First-principles data

3C-SiC (F-43m), Mo on Si's site, 3C polytype, charge 0, spin 1, about Td symmetry, nucleus: C with 4 Si at 1.88 to 1.89 Å, 4.78 Å from the atom with the most spin, mean of 12 alike by DD-PBE0 on HSE06 geometries -> isotropic ¹³C hyperfine coupling a 2.09 MHz, axial ¹³C hyperfine coupling b (A∥ = a + 2b) 0.26 MHz, net spin on the atom (in its Voronoi cell) 0.003 electrons
AlEt3 adsorbed on fluorinated rutile TiO2(110), with 5.2 terminal F and 5.2 bridging F per nm², coverage 0.87 per nm², reacted: split into AlC2H5 (on F and O) and C4H10 (unbound), 2 Al-C bonds opened and 1 C-C bond formed by RPBE-D3//r2SCAN+rVV10 (remark: not checked against measurements; depends on the slab's thickness; counts from the monomer, though the vapour can be largely dimers; the surface is metastable, as it has a lower form; other products may be lower) -> reactive adsorption energy from the gas (negative if exothermic) -4.94 eV
reaction AlH3(N(CH3)3)* → AlH2(N(CH3)3)* + H* on Mo(110) precovered with 2.9 (CH3)3CN per nm², surface cell area 1.75 nm² by optB88-vdW//rev-vdW-DF2 (remark: the same calculation in rev-vdW-DF2 missed its lab check on clean surfaces' barriers; the clean surface's cell may differ in width) -> energy of the transition state less that on the clean surface, both relative to the gas 0.93 eV
gaseous NbCl4(NEtMe), name: tetrachloro(ethylmethylamido)niobium by binary-encounter-Bethe (BEB) theory on G0W0 levels//ωB97X-D3(BJ) (remark: not checked against measurements) -> total electron-impact ionization cross section at 12 eV 0.804 Å², total electron-impact ionization cross section at 15 eV 4.40 Å², total electron-impact ionization cross section at 20 eV 11.4 Å², total electron-impact ionization cross section at 30 eV 20.9 Å², total electron-impact ionization cross section at 50 eV 28.2 Å², total electron-impact ionization cross section at 70 eV 29.5 Å²
gas-phase reaction Ti(N(CH3)2)4 + HI → Ti(N(CH3)2)3I + HN(CH3)2 by collision theory for hard spheres 5 Å across (remark: not checked against measurements; no saddle was found, and the real rate may be far lower; a second search found a slower path, over a saddle) -> log10 of an upper bound on the rate constant in cm³ molecule⁻¹ s⁻¹ (100 °C, high-pressure limit) -9.6, log10 of an upper bound on the rate constant in cm³ molecule⁻¹ s⁻¹ (200 °C, high-pressure limit) -9.6, log10 of an upper bound on the rate constant in cm³ molecule⁻¹ s⁻¹ (300 °C, high-pressure limit) -9.5, log10 of an upper bound on the rate constant in cm³ molecule⁻¹ s⁻¹ (400 °C, high-pressure limit) -9.5
amorphous ternary oxide containing gallium and zinc in a mole ratio of 1 to 1, O atom (neighbours Ga at 1.83 Å (which has 4 O), Zn at 1.88 Å (3 O), Zn at 1.95 Å (4 O)), melt-quench model no. 3, without defects, 1 eV smearing, energy calibration from the experimental ZnO peak position by LAK with a full core hole on r2SCAN geometries (remark: not checked against measurements; a learned potential made the glass) -> peak cross-section of the O K-edge absorption (1st of 3 peaks) 0.92 Mb, peak cross-section of the O K-edge absorption (2nd of 3 peaks) 0.94 Mb, peak cross-section of the O K-edge absorption (3rd of 3 peaks) 0.44 Mb
GaN, lithium–fluorine defect pair (Li(Ga)–F(i)), charge -2, spin 1/2, about Cs symmetry, nucleus: N with 4 Ga at 1.93 to 1.98 Å, 2.84 Å from the atom with the most spin, mean of 2 alike by DFT-HSE06 -> isotropic ¹⁴N hyperfine coupling a 2.55 MHz, axial ¹⁴N hyperfine coupling b (A∥ = a + 2b) 1.18 MHz, quadrupole coupling eQVzz/h of ¹⁴N -0.44 MHz, field-gradient asymmetry η 0.24, net spin on the atom (in its Voronoi cell) 0.017 electrons, net s spin on the atom (in its PAW sphere) 0.001 electrons
a-In–Ga–Zn–O with cation ratio In:Ga:Zn = 2:3:1, O atom (bonded to 1 In, 1 Ga and 1 Zn at 1.82 to 2.13 Å), defect-free, melt-quenched sample 5 by DFT-r2SCAN (remark: such values missed their lab check; a learned potential made the glass) -> quadrupole coupling C_Q of ¹⁷O -4.17 MHz, field-gradient asymmetry η 0.82
a-InGaZnO4 surface at a coverage of 6.9 OH/nm², band of the bend of OH bonded to two Zn (the higher in wavenumber of 2 such; one mode per cell) at the reacting site after the step O-H* + HfCl4 → O-HfCl3* + HCl, cell area 1.2 nm² by DFT-PBEsol (remark: not checked against measurements; one small patch, and a learned potential made the glass; the product may have lower forms; rough, from few k-points) -> infrared intensity (per cell, summed over both in-plane directions) 130 km/mol
antiferrodistortive SrTiO3, substitutional vanadium on the titanium site, μ_tot(q = +1) = 0 μB, μ_tot(q = 0) = 1 μB by HISS (remark: the carrier changes its orbital on the way; depends on the cell's size; may include a distortion of the host itself; from an extrapolated curve; such barriers missed their lab check, and real ones can be far lower) -> classical capture barrier from the configuration-coordinate curves (electron capture at charge +1) 0.16 eV
perovskite-type SrHfO3 co-doped on the Sr sublattice with 1 La and 1 Na per 8 formula units, cell relaxed to zero stress, most favorable configuration found, in space group Pm, pseudocubic coordinate system with a ≤ b ≤ c by PBEsol on r2SCAN+rVV10 geometries (remark: this method missed its lab check) -> optical permittivity along a 4.45, optical permittivity along b 4.46, optical permittivity along c 4.48
Si_3≡Si• near SiO2 on Si0.75Ge0.25(001) strained to the Si lattice, 0.8 Å into the Si0.75Ge0.25 from interface 2, total charge +1, reaction: Si-F → bare Si + F in a nearby bond by HSE06 + transition-state theory with a kT/h prefactor (remark: one path at one site in one model; the products have a lower arrangement; not checked against measurements) -> log10 of the reverse rate per second (at 125 °C) 1.4, log10 of the reverse rate per second (at 400 °C) 6.3
Al2O3 on Al0.25Ga0.75N(0001), Al atom (bonded to 4 O at 1.77 to 1.90 Å and 1 F at 1.96 Å; bonded to the added F; 1.8 Å into the amorphous Al2O3 from the interface at the Ga face (0001) of Al0.25Ga0.75N) at a Ga dangling bond (backed by three N) with added F (charge 0; 0.2 Å into the Al0.25Ga0.75N from the interface at the Ga face (0001) of Al0.25Ga0.75N) in a stack by r2SCAN ΔSCF on HSE06 geometries (remark: atoms' shifts narrowly missed their lab check; one small model of the interface; the glass has partly ordered; the frozen core made Al's shifts 12% off in test molecules; includes this model's interface dipole) -> core-level Al 2p binding-energy shift (relative to the mean line inside the Al0.25Ga0.75N without the defect) 1.22 eV
tetragonal GeO2, substitutional zinc on the germanium site, μ_tot(q = +1) = 3 μB, μ_tot(q = 0) = 2 μB by DD-r2SCAN -> mass-weighted displacement ΔQ between the charge states (+1/0) 1.10 amu^½ Å, largest displacement of an atom between the charge states (+1/0) 0.06 Å
the reaction acac* + HCOOH* → Hacac* + HCOO* on Pt(111), Hacac: acetylacetone (enol), acac: acetylacetonate by RPBE//rev-vdW-DF2 (remark: not checked against measurements) -> reaction energy (each species adsorbed separately) -0.18 eV
amorphous phase of GeSe, reaction Ge-Se + H2 → Ge-H + H-Se of one molecule with one Ge-Se bond, at one Ge–Se bond (2.53 Å) chosen for its low-lying transition state, where the attacked Ge has 2 Se and 1 Ge neighbors and the leaving Se has 2 Ge neighbors and a bond angle of 99° by r2SCAN+rVV10 (remark: a learned potential made the glass) -> zero-point correction to the energy of the molecule beside the bond before it reacts (relative to the free gas and the empty glass) 0.09 eV, zero-point correction to the reaction energy (from the free gas and the empty glass) 0.11 eV